r2SCAN+rVV10 run on CuScTe2 in C2/m finished: bulk over shear modulus = 1.78, longitudinal sound speed = 3.81 km/s, transverse sound speed = 2.16 km/s, mean sound speed = 2.40 km/s, Debye temperature = 245 K, minimum lattice thermal conductivity = 0.53 W/(m K)
r²SCAN run on trigonal CsO6PtTe in P312 finished: bulk over shear modulus = 2.52, longitudinal sound speed = 3.88 km/s, transverse sound speed = 1.97 km/s, mean sound speed = 2.21 km/s, Debye temperature = 251 K, minimum lattice thermal conductivity = 0.63 W/(m K)
r²SCAN run on orthorhombic Cu3Mo2O9 in Pnma finished: bulk over shear modulus = 1.90, longitudinal sound speed = 4.62 km/s, transverse sound speed = 2.57 km/s, mean sound speed = 2.86 km/s, Debye temperature = 354 K, minimum lattice thermal conductivity = 0.94 W/(m K)
r²SCAN run on monoclinic F5Pu2 in C2/c finished: bulk over shear modulus = 2.40, longitudinal sound speed = 3.87 km/s, transverse sound speed = 2.00 km/s, mean sound speed = 2.24 km/s, Debye temperature = 272 K, minimum lattice thermal conductivity = 0.73 W/(m K)
r²SCAN run on orthorhombic RhSZr3 in Cmcm (remark: metallic, and in good metals electrons carry most of the heat) finished: bulk over shear modulus = 2.19, longitudinal sound speed = 5.66 km/s, transverse sound speed = 3.01 km/s, mean sound speed = 3.37 km/s, Debye temperature = 372 K, minimum lattice thermal conductivity = 0.89 W/(m K)
r²SCAN run on tetragonal BaNd2O5Pd in P4/mbm finished: bulk over shear modulus = 2.22, longitudinal sound speed = 5.35 km/s, transverse sound speed = 2.84 km/s, mean sound speed = 3.17 km/s, Debye temperature = 382 K, minimum lattice thermal conductivity = 1.0 W/(m K)
r2SCAN+U run on triclinic O6Sr2TiW in P-1 finished: bulk over shear modulus = 3.76, longitudinal sound speed = 6.05 km/s, transverse sound speed = 2.68 km/s, mean sound speed = 3.03 km/s, Debye temperature = 389 K, minimum lattice thermal conductivity = 1.2 W/(m K)
r²SCAN run on tetragonal MnTiW2 in P4/nmm (remark: metallic, and in good metals electrons carry most of the heat) finished: bulk over shear modulus = 2.54, longitudinal sound speed = 5.37 km/s, transverse sound speed = 2.72 km/s, mean sound speed = 3.05 km/s, Debye temperature = 373 K, minimum lattice thermal conductivity = 1.0 W/(m K)
r²SCAN run on orthorhombic MnMoZr in Imma (remark: metallic, and in good metals electrons carry most of the heat) finished: bulk over shear modulus = 2.28, longitudinal sound speed = 5.46 km/s, transverse sound speed = 2.87 km/s, mean sound speed = 3.21 km/s, Debye temperature = 372 K, minimum lattice thermal conductivity = 0.95 W/(m K)
r²SCAN run on Yb2CuGe6 in C2/m (remark: metallic, and in good metals electrons carry most of the heat) finished: bulk over shear modulus = 1.40, longitudinal sound speed = 4.29 km/s, transverse sound speed = 2.60 km/s, mean sound speed = 2.87 km/s, Debye temperature = 318 K, minimum lattice thermal conductivity = 0.73 W/(m K)
r²SCAN run on tetragonal Pd7ScSi2 in I4/mmm (remark: metallic, and in good metals electrons carry most of the heat) finished: bulk over shear modulus = 2.96, longitudinal sound speed = 5.20 km/s, transverse sound speed = 2.51 km/s, mean sound speed = 2.82 km/s, Debye temperature = 338 K, minimum lattice thermal conductivity = 0.92 W/(m K)
r²SCAN run on cubic Ca3Cu6Si2 in Im-3m (remark: metallic, and in good metals electrons carry most of the heat) finished: bulk over shear modulus = 1.76, longitudinal sound speed = 5.30 km/s, transverse sound speed = 3.01 km/s, mean sound speed = 3.35 km/s, Debye temperature = 391 K, minimum lattice thermal conductivity = 0.97 W/(m K)
r²SCAN run on tetragonal CrNb2Sb5Ti8 in I422 (remark: metallic, and in good metals electrons carry most of the heat) finished: bulk over shear modulus = 1.95, longitudinal sound speed = 5.47 km/s, transverse sound speed = 3.02 km/s, mean sound speed = 3.36 km/s, Debye temperature = 380 K, minimum lattice thermal conductivity = 0.92 W/(m K)
r2SCAN+rVV10 run on LaYTe2 in R3m (remark: metallic, and in good metals electrons carry most of the heat) finished: bulk over shear modulus = 1.91, longitudinal sound speed = 4.08 km/s, transverse sound speed = 2.27 km/s, mean sound speed = 2.52 km/s, Debye temperature = 238 K, minimum lattice thermal conductivity = 0.48 W/(m K)
r²SCAN run on monoclinic O6Se2Si in P21/c finished: bulk over shear modulus = 1.53, longitudinal sound speed = 5.13 km/s, transverse sound speed = 3.03 km/s, mean sound speed = 3.36 km/s, Debye temperature = 424 K, minimum lattice thermal conductivity = 1.1 W/(m K)
r²SCAN run on orthorhombic AlHo2Ni2 in Immm (remark: metallic, and in good metals electrons carry most of the heat) finished: bulk over shear modulus = 2.51, longitudinal sound speed = 4.21 km/s, transverse sound speed = 2.15 km/s, mean sound speed = 2.40 km/s, Debye temperature = 272 K, minimum lattice thermal conductivity = 0.68 W/(m K)